First-principles data

[r²SCAN+rVV10 with PBEsol's Born charges and ε∞] perovskite KTaO3, (001) film at +2% biaxial strain, space group Amm2, pseudocubic axes a ≤ b, single domain at 0 K and fixed strain (remark: this method missed its lab check; the cell is polar, so this may be a frozen ferroelectric's response; the soft mode is very sensitive to the pseudopotentials): smallest principal component of the static permittivity tensor = 33.1, intermediate principal value of the static permittivity tensor = 47.2, largest principal zero-frequency dielectric constant = 49.9
[r²SCAN+rVV10 with PBEsol's Born charges and ε∞] rutile-structured TiO2, (110) film at -0.5% biaxial strain, space group Imma, the ideal rutile cell's axes a ≤ b, single domain at 0 K and fixed strain (remark: this method missed its lab check; its symmetry isn't settled; undoped rutile TiO2 comes out much too soft): smallest principal component of the static permittivity tensor = 146, intermediate principal value of the static permittivity tensor = 295, largest principal zero-frequency dielectric constant = 297
[r²SCAN+rVV10 with PBEsol's Born charges and ε∞] TiO2 in the rutile structure with La on 1 of the Ti sites and Li on 1 of the interstitial sites in 8 formula units, minimum-energy configuration among those tried, relaxed to σ = 0, SG P1, ideal rutile axes a ≤ b, one domain, 0 K, constant strain (remark: this method missed its lab check; the rutile cell is partly reconstructed; the cell is polar, so this may be a frozen ferroelectric's response; undoped rutile TiO2 comes out much too soft): smallest principal component of the static permittivity tensor = 14.9, intermediate principal value of the static permittivity tensor = 40.7, largest principal zero-frequency dielectric constant = 54.9
[r²SCAN+rVV10 with PBEsol's Born charges and ε∞] Ruddlesden-Popper Sr4Ti3O10, (001) film at +2% biaxial strain, space group Aea2, the ideal Ruddlesden-Popper cell's axes a ≤ b, single domain at 0 K and fixed strain (remark: this method missed its lab check; the cell is polar, so this may be a frozen ferroelectric's response): smallest principal component of the static permittivity tensor = 29.3, intermediate principal value of the static permittivity tensor = 65.8, largest principal zero-frequency dielectric constant = 121
[r²SCAN+rVV10 with PBEsol's Born charges and ε∞] rutile TiO2 with 1 Lu for Ti and 1 Ta for Ti in 8 formula units, lowest arrangement found, stress-free, space group Cm, the ideal rutile cell's axes a ≤ b, single domain at 0 K and fixed strain (remark: this method missed its lab check; a very soft mode makes the permittivity uncertain along one axis; functionals disagree over twofold along one direction; the cell is polar, so this may be a frozen ferroelectric's response; undoped rutile TiO2 comes out much too soft): smallest principal component of the static permittivity tensor = 109, intermediate principal value of the static permittivity tensor = 115, largest principal zero-frequency dielectric constant = 387
[LDA] perovskite LaLuO3, stress-free, space group Pnma, pseudocubic axes a ≤ b ≤ c, single domain at 0 K and fixed strain: smallest principal component of the static permittivity tensor = 25.2, intermediate principal value of the static permittivity tensor = 28.5, largest principal zero-frequency dielectric constant = 33.7
[LDA] perovskite phase of LaAlO3, (110) film at -2% biaxial strain, space group Imma, pseudocubic axes a ≤ b, single domain at 0 K and fixed strain (remark: not checked against measurements): smallest principal component of the static permittivity tensor = 21.2, intermediate principal value of the static permittivity tensor = 22.6, largest principal zero-frequency dielectric constant = 23.2
[LDA] rutile cell of 16 TiO2 formula units with substitution of 1 Ba for Ti and 2 F for O, minimum-energy configuration among those tried, relaxed to σ = 0, SG P1, ideal rutile axes a ≤ b, one domain, 0 K, constant strain (remark: the same calculation in r2SCAN+rVV10 missed its lab check; the rutile cell is partly reconstructed; the rutile cell can't hold a distortion that may lower it; the cell is polar, so this may be a frozen ferroelectric's response; undoped rutile TiO2 comes out much too soft): smallest principal component of the static permittivity tensor = 70.1, intermediate principal value of the static permittivity tensor = 111, largest principal zero-frequency dielectric constant = 263
[LDA] rutile-type TiO2 with 1 Sn substituted for Ti per 8 formula units, film with +2% biaxial strain in the (001) plane, P-1 symmetry, ideal rutile frame with a ≤ b, single-domain state at constant strain and 0 K (remark: the same calculation in r2SCAN+rVV10 missed its lab check; a very soft mode makes the permittivity uncertain normal to the film; functionals disagree on whether it's polar; undoped rutile TiO2 comes out much too soft): smallest principal component of the static permittivity tensor = 142, intermediate principal value of the static permittivity tensor = 221, largest principal zero-frequency dielectric constant = 1100
[PBEsol] perovskite phase of SrTiO3, (110) film clamped to the lattice of BaSnO3, space group Cc, pseudocubic axes a ≤ b, single domain at 0 K and fixed strain (remark: the same calculation in r2SCAN+rVV10 missed its lab check; the cell is polar, so this may be a frozen ferroelectric's response; omits the quantum motion that keeps real SrTiO3 non-polar): smallest principal component of the static permittivity tensor = 22.4, intermediate principal value of the static permittivity tensor = 38.2, largest principal zero-frequency dielectric constant = 63.2
[r²SCAN+rVV10 with PBEsol's Born charges and ε∞] rutile TiO2 with 2 Sc for Ti and 1 O vacancy in 8 formula units, lowest arrangement found, (101) film clamped to the lattice of SnO2, space group P1, the ideal rutile cell's axes, single domain at 0 K and fixed strain (remark: this method missed its lab check; undoped rutile TiO2 comes out much too soft): smallest principal component of the static permittivity tensor = 17.3, intermediate principal value of the static permittivity tensor = 39.8, largest principal zero-frequency dielectric constant = 96.2
[r²SCAN+rVV10 with PBEsol's Born charges and ε∞] anatase TiO2 supercell of 8 formula units with 4 Ti replaced by Sc and 2 O vacancies, lowest-energy arrangement identified, zero stress, space group C2/m, ideal anatase setting with a ≤ b, monodomain, clamped (constant-strain) response at 0 K (remark: this method missed its lab check; the anatase cell is partly reconstructed): smallest principal component of the static permittivity tensor = 12.6, intermediate principal value of the static permittivity tensor = 13.4, largest principal zero-frequency dielectric constant = 20.3
[PBEsol] Sn-alloyed BaTiO3 perovskite with 2 Sn on the Ti sublattice per 8 formula units, one quasi-random cell, stress-free, space group Cm, pseudocubic axes a ≤ b ≤ c, single domain at 0 K and fixed strain (remark: the same calculation in r2SCAN+rVV10 missed its lab check; the cell is polar, so this may be a frozen ferroelectric's response): smallest principal component of the static permittivity tensor = 25.6, intermediate principal value of the static permittivity tensor = 43.4, largest principal zero-frequency dielectric constant = 46.2
[r²SCAN+rVV10 with PBEsol's Born charges and ε∞] Ba2TiO4 in the Ruddlesden-Popper structure, (001) film at +2% biaxial strain, space group Cmcm, the ideal Ruddlesden-Popper cell's axes a ≤ b, single domain at 0 K and fixed strain (remark: this method missed its lab check): smallest principal component of the static permittivity tensor = 18.2, intermediate principal value of the static permittivity tensor = 27.7, largest principal zero-frequency dielectric constant = 45.2
[LDA] lanthanum-doped TiO2 anatase (2 La in place of titanium and 1 vacant oxygen site in 8 formula units), lowest-energy configuration in the search, zero-stress geometry, symmetry P1, a ≤ b along the parent anatase axes, single-domain crystal at constant strain, 0 K (remark: the same calculation in r2SCAN+rVV10 missed its lab check; the anatase cell is probably only metastable; the anatase cell is partly reconstructed): smallest principal component of the static permittivity tensor = 14.5, intermediate principal value of the static permittivity tensor = 17.3, largest principal zero-frequency dielectric constant = 23.2
[LDA] rutile-type TiO2 with 1 Hf substituted for Ti per 8 formula units, stress-free, space group C2/m, the ideal rutile cell's axes a ≤ b, single domain at 0 K and fixed strain (remark: the same calculation in r2SCAN+rVV10 missed its lab check; undoped rutile TiO2 comes out much too soft): smallest principal component of the static permittivity tensor = 139, intermediate principal value of the static permittivity tensor = 169, largest principal zero-frequency dielectric constant = 256
[LDA] anatase TiO2 supercell of 8 formula units with 1 Ti replaced by B and 1 H added interstitially, lowest-energy configuration in the search, zero-stress geometry, symmetry P1, a ≤ b along the parent anatase axes, single-domain crystal at constant strain, 0 K (remark: the same calculation in r2SCAN+rVV10 missed its lab check; the cell is polar, so this may be a frozen ferroelectric's response): smallest principal component of the static permittivity tensor = 20.2, intermediate principal value of the static permittivity tensor = 40.2, largest principal zero-frequency dielectric constant = 46.3
[r²SCAN+rVV10 with PBEsol's Born charges and ε∞] perovskite phase of SrZrO3, single-domain (001) film, +2% biaxial epitaxial strain, Pnma, apc ≤ bpc, at 0 K and constant strain (remark: not checked against measurements): smallest principal component of the static permittivity tensor = 31.9, intermediate principal value of the static permittivity tensor = 42.2, largest principal zero-frequency dielectric constant = 56.4
[LDA] perovskite phase of SrSnO3, (110) thin film, 0% in-plane biaxial strain, P-1, pseudocubic setting with a ≤ b, single domain, clamped cell, 0 K (remark: not checked against measurements; functionals give different space groups): smallest principal component of the static permittivity tensor = 14.9, intermediate principal value of the static permittivity tensor = 16.5, largest principal zero-frequency dielectric constant = 17.0
[LDA] (Y + Sb)-doped rutile TiO2 (8-f.u. cell, Ti sites substituted with 1 Y and 1 Sb), minimum-energy configuration among those tried, relaxed to σ = 0, SG C2, ideal rutile axes a ≤ b, one domain, 0 K, constant strain (remark: the same calculation in r2SCAN+rVV10 missed its lab check; functionals disagree on whether it's polar; the cell is polar, so this may be a frozen ferroelectric's response; undoped rutile TiO2 comes out much too soft): smallest principal component of the static permittivity tensor = 30.9, intermediate principal value of the static permittivity tensor = 58.3, largest principal zero-frequency dielectric constant = 137
[PBEsol] perovskite phase of BaSnO3, coherent (111) film at -2% biaxial strain, one C2/c domain, pseudocubic axes a, b, c from shortest to longest, 0 K, strain held constant (remark: not checked against measurements; its symmetry isn't settled): smallest principal component of the static permittivity tensor = 18.1, intermediate principal value of the static permittivity tensor = 18.8, largest principal zero-frequency dielectric constant = 20.5
[PBEsol] rutile-type TiO2 with 6 Zr substituted for Ti per 8 formula units, single SQS, relaxed to zero stress, space group Cm, ideal rutile axes a ≤ b, single domain, 0 K, constant strain (remark: the same calculation in r2SCAN+rVV10 missed its lab check; the cell is polar, so this may be a frozen ferroelectric's response; undoped rutile TiO2 comes out much too soft): smallest principal component of the static permittivity tensor = 34.7, intermediate principal value of the static permittivity tensor = 47.8, largest principal zero-frequency dielectric constant = 68.1
[PBEsol] perovskite BaZrO3, (001) film at +3% biaxial strain, space group Ima2, pseudocubic axes a ≤ b, single domain at 0 K and fixed strain (remark: not checked against measurements; functionals disagree on how polar it is; the cell is polar, so this may be a frozen ferroelectric's response): smallest principal component of the static permittivity tensor = 40.6, intermediate principal value of the static permittivity tensor = 169, largest principal zero-frequency dielectric constant = 181
[PBEsol] rutile TiO2 with 2 Ga_Ti and 1 V_O per 16-f.u. cell, lowest-energy configuration found, relaxed at zero stress, space group Cm, ideal rutile axes a ≤ b, single domain, clamped, 0 K (remark: the same calculation in r2SCAN+rVV10 missed its lab check; functionals disagree on how polar it is; the cell is polar, so this may be a frozen ferroelectric's response; undoped rutile TiO2 comes out much too soft): smallest principal component of the static permittivity tensor = 99.2, intermediate principal value of the static permittivity tensor = 145, largest principal zero-frequency dielectric constant = 306